## La₂PdIn₂ (C2/m, #12)
rev-vdW-DF2 results
mean density of states in a window of roughly ±0.2 eV centred on EF: 0.817 states/eV per atom

## (001) Ru₂Ir₃Co₂ surface (C2/m, #12), 15.6 Å film
r2SCAN results
mean density of states in a window of roughly ±0.2 eV centred on EF: 1.051 states/eV per atom
spin polarisation of the electronic states near the Fermi level: -26.04 %
highest spin magnetic moment among all atomic sites: 2.114 Bohr magnetons

## Mg₄GaSn₅ (P4/mmm, #123)
WC results
mean density of states in a window of roughly ±0.2 eV centred on EF: 0.415 states/eV per atom

## (0001) TaRh₃ surface (P6₃/mmc, #194), 8.8 Å film
PBEsol results
mean density of states in a window of roughly ±0.2 eV centred on EF: 1.194 states/eV per atom

## SrCa₄Au₂, (001)-oriented film, about 8 Å thick (on the ordered crystal's own axes), with Y for the outermost Ca
PBEsol results
mean density of states in a window of roughly ±0.2 eV centred on EF: 1.203 states/eV per atom

## BaTiBi₃ (P6₃/mmc, #194)
BEEF-vdW results
mean density of states in a window of roughly ±0.2 eV centred on EF: 0.596 states/eV per atom

## (010) TiHf₂NbO₈ surface (Cmmm, #65), 10.2 Å film
PBEsol results
mean density of states in a window of roughly ±0.2 eV centred on EF: 0.313 states/eV per atom
spin polarisation of the electronic states near the Fermi level: 25.33 %
highest spin magnetic moment among all atomic sites: 0.346 Bohr magnetons

## (110) Y₂CuTe surface (Cmcm, #63), 7.9 Å film
r2SCAN+SOC results
mean density of states in a window of roughly ±0.2 eV centred on EF: 0.974 states/eV per atom

## (110) BaLa₃ surface (P4/mmm, #123), 7.9 Å film
r2SCAN+SOC results
mean density of states in a window of roughly ±0.2 eV centred on EF: 1.666 states/eV per atom

## MnCoGe (P63/mmc), (10-10) surface, 7.0 Å film
HSE06 results
mean density of states in a window of roughly ±0.2 eV centred on EF: 0.422 states/eV per atom
spin polarisation of the electronic states near the Fermi level: -12.09 %
highest spin magnetic moment among all atomic sites: 3.831 Bohr magnetons

## Ta4Ru (I4/m)
PBEsol results
mean density of states in a window of roughly ±0.2 eV centred on EF: 0.629 states/eV per atom
Hill shear modulus: 83.19 GPa
Young's modulus (Voigt–Reuss–Hill average): 223.3 GPa
elastic modulus C11: 331.9 GPa
elastic modulus C12: 171.5 GPa
elastic modulus C13: 192.9 GPa

## NiPSe₃ (C2/m, #12)
rVV10 results
remark: not the ground state
mean density of states in a window of roughly ±0.2 eV centred on EF: 0.491 states/eV per atom
spin polarisation of the electronic states near the Fermi level: 13.03 %
highest spin magnetic moment among all atomic sites: 1.059 Bohr magnetons

## Mg2Sc2Pt3 (R-3m)
LDA results
mean density of states in a window of roughly ±0.2 eV centred on EF: 0.529 states/eV per atom

## (010) WRuCu₂Al₆ surface (Amm2, #38), 8.5 Å film
PBEsol results
mean density of states in a window of roughly ±0.2 eV centred on EF: 0.474 states/eV per atom

## RhNi₃, (100)-oriented film, about 8 Å thick ({0001} on the underlying hexagonal axes), with Fe for the outermost Ni
HSE06 results
mean density of states in a window of roughly ±0.2 eV centred on EF: 0.323 states/eV per atom
spin polarisation of the electronic states near the Fermi level: -25.56 %
highest spin magnetic moment among all atomic sites: 3.415 Bohr magnetons

## La₃Co₂Ga₃ (C2/m, #12)
r2SCAN results
mean density of states in a window of roughly ±0.2 eV centred on EF: 0.513 states/eV per atom